Formula & Space group & System & Theory & Remark & Result \\
\hline
TaNb2Ru5 & Pbam & - & HISS & - & density of electronic states g(E) within roughly 0.4 eV on either side of the Fermi level 0.276 states/eV per atom \\
monoclinic BaSr$_4$Ca$_8$ & C2/m, no. 12 & - & OFR2 & - & density of electronic states g(E) within roughly 0.4 eV on either side of the Fermi level 1.231 states/eV per atom \\
orthorhombic Ni$_2$SnAs & Pmmn, no. 59 & germanium atom occupying a tin lattice site, 1 in 8 & HSE06 & - & density of electronic states g(E) within roughly 0.4 eV on either side of the Fermi level 0.329 states/eV per atom \\
hexagonal CaLaRh$_4$In$_2$ & P$\bar{6}$m2, no. 187 & - & HSE06 & - & density of electronic states g(E) within roughly 0.4 eV on either side of the Fermi level 0.384 states/eV per atom \\
hexagonal ScZrNi$_4$Al$_2$ & P$\bar{6}$m2, no. 187 & gallium atom occupying an aluminum lattice site, 12.5% Ga & PBEsol & doubtful: differences from other cells or methods may come from unequal k-meshes, smearings or other settings & density of electronic states g(E) within roughly 0.4 eV on either side of the Fermi level 0.650 states/eV per atom \\
L21 FeCo$_2$Ga & - & gold atom occupying a cobalt lattice site, 1 in 16 & PBEsol & - & density of electronic states g(E) within roughly 0.4 eV on either side of the Fermi level 0.637 states/eV per atom; spin polarization near the Fermi level -38.32 %; total spin magnetic moment of the cell 40.77 μB; largest on-site spin moment 2.800 μB \\
trigonal TaW$_3$MoN$_5$ & P3m1, no. 156 & - & PBEsol & - & density of electronic states g(E) within roughly 0.4 eV on either side of the Fermi level 0.447 states/eV per atom \\
trigonal La$_2$Pt$_2$SbP & P3m1, no. 156 & neutral phosphorus-on-platinum antisite defect (next to 3 Sb), 24-atom cell & HSE06 & - & density of electronic states g(E) within roughly 0.4 eV on either side of the Fermi level 0.373 states/eV per atom \\
MAX-phase Ta$_2$GaC & - & silver atom occupying a gallium lattice site, 1 in 8 & r²SCAN+D3(BJ) & - & density of electronic states g(E) within roughly 0.4 eV on either side of the Fermi level 0.337 states/eV per atom \\
Ca2PtAuN & P4/mmm & - & r²SCAN+SOC & - & density of electronic states g(E) within roughly 0.4 eV on either side of the Fermi level 0.406 states/eV per atom \\
L12 Pt$_3$Sn & - & - & WC & - & density of electronic states g(E) within roughly 0.4 eV on either side of the Fermi level 0.349 states/eV per atom \\
tetragonal YPtAg$_2$ & I4/mmm, no. 139 & neutral silver monovacancy, 36-atom cell & HSE06 & - & density of electronic states g(E) within roughly 0.4 eV on either side of the Fermi level 0.260 states/eV per atom \\
Co2AuSi4 & R-3m & - & HSE06 & - & density of electronic states g(E) within roughly 0.4 eV on either side of the Fermi level 0.305 states/eV per atom \\
trigonal Pt$_2$Al$_3$ & P$\bar{3}$m1, no. 164 & - & r²SCAN-L & - & density of electronic states g(E) within roughly 0.4 eV on either side of the Fermi level 0.195 states/eV per atom \\
rhombohedral VCo$_2$Si$_3$ & R3m, no. 160 & platinum atom occupying a cobalt lattice site (next to 7 Si and 1 V), 1 in 8 & PBEsol & - & density of electronic states g(E) within roughly 0.4 eV on either side of the Fermi level 0.355 states/eV per atom \\
cubic TiCo$_7$ & Fm$\bar{3}$m, no. 225 & neutral titanium monovacancy, 32-atom cell & r²SCAN & doubtful & density of electronic states g(E) within roughly 0.4 eV on either side of the Fermi level 0.750 states/eV per atom; spin polarization near the Fermi level -61.51 %; total spin magnetic moment of the cell 45.14 μB; largest on-site spin moment 2.017 μB \\
orthorhombic NbCo$_3$Ni$_3$Al & Amm2, no. 38 & - & SOGGA & - & density of electronic states g(E) within roughly 0.4 eV on either side of the Fermi level 1.041 states/eV per atom; spin polarization near the Fermi level -34.10 %; largest on-site spin moment 0.834 μB \\
tetragonal In$_4$SbSe$_3$ & I4/mmm, no. 139 & neutral indium monovacancy (next to 2 Sb and 4 Se), 32-atom cell & r²SCAN+SOC & - & density of electronic states g(E) within roughly 0.4 eV on either side of the Fermi level 0.289 states/eV per atom \\
CuAl2-type AgIn$_2$ & - & ruthenium atom occupying an indium lattice site, 25% Ru & WC & - & density of electronic states g(E) within roughly 0.4 eV on either side of the Fermi level 0.556 states/eV per atom \\
MgIrZn & Imma & Au substituting for Ir, 12.5% Au & r²SCAN & - & density of electronic states g(E) within roughly 0.4 eV on either side of the Fermi level 0.434 states/eV per atom \\
tetragonal Ca$_2$PtZn$_3$Ga$_4$ & P$\bar{4}$m2, no. 115 & neutral gallium-on-calcium antisite defect, 30-atom cell & r²SCAN+SOC & - & density of electronic states g(E) within roughly 0.4 eV on either side of the Fermi level 0.395 states/eV per atom \\
monoclinic MgSc$_5$N$_6$ & C2/m, no. 12 & - & r²SCAN-L & - & density of electronic states g(E) within roughly 0.4 eV on either side of the Fermi level 0.362 states/eV per atom \\
tetragonal Ti$_5$MoCo$_4$ & P4/mmm, no. 123 & - & BEEF-vdW & - & density of electronic states g(E) within roughly 0.4 eV on either side of the Fermi level 1.141 states/eV per atom \\
Ru2Al3 & I4/mmm & Sb substituting for Ru, 1 in 10 & WC & doubtful: the average over energy may be far from the value at the Fermi level itself, and can even change the other way & density of electronic states g(E) within roughly 0.4 eV on either side of the Fermi level 0.298 states/eV per atom \\
triclinic In$_8$N$_4$P$_2$SbAs & P1, no. 1 & - & PBEsol & - & density of electronic states g(E) within roughly 0.4 eV on either side of the Fermi level 0.202 states/eV per atom; mixing enthalpy with respect to Cm In$_4$N$_2$PAs and Cm In$_4$N$_2$PSb 6.206 meV/atom \\
hexagonal U$_3$RuRh$_2$Sn$_3$ & P$\bar{6}$, no. 174 & - & r²SCAN & - & density of electronic states g(E) within roughly 0.4 eV on either side of the Fermi level 0.941 states/eV per atom; spin polarization near the Fermi level 55.36 %; largest on-site spin moment 2.130 μB \\
hexagonal Sr$_2$NiCuSb$_2$ & P$\bar{6}$m2, no. 187 & neutral antimony monovacancy (next to 3 Cu), 24-atom cell & r²SCAN & doubtful & density of electronic states g(E) within roughly 0.4 eV on either side of the Fermi level 0.390 states/eV per atom \\
monoclinic TaPd$_7$ & C2/m, no. 12 & gold atom occupying a palladium lattice site (next to 8 Pd and 4 Ta), 1 in 28 & r²SCAN & - & density of electronic states g(E) within roughly 0.4 eV on either side of the Fermi level 0.500 states/eV per atom \\
tetragonal VCo$_2$Ga$_3$ & P4/mmm, no. 123 & mercury atom occupying a gallium lattice site (13-fold site), 1 in 12 & PBEsol & - & density of electronic states g(E) within roughly 0.4 eV on either side of the Fermi level 0.680 states/eV per atom \\
Nb5Si2P & Fmmm & neutral Nb vacancy (4-fold site), 32-atom cell & r²SCAN+D3(BJ) & - & density of electronic states g(E) within roughly 0.4 eV on either side of the Fermi level 0.423 states/eV per atom \\
MoFe2Al & Fm-3m & - & LDA & not the ground state & density of electronic states g(E) within roughly 0.4 eV on either side of the Fermi level 1.014 states/eV per atom; spin polarization near the Fermi level 34.21 %; largest on-site spin moment 0.409 μB \\
rhombohedral Mg$_4$Ag$_3$ & R$\bar{3}$, no. 148 & neutral magnesium-on-silver antisite defect, 28-atom cell & PBEsol & doubtful & density of electronic states g(E) within roughly 0.4 eV on either side of the Fermi level 0.322 states/eV per atom \\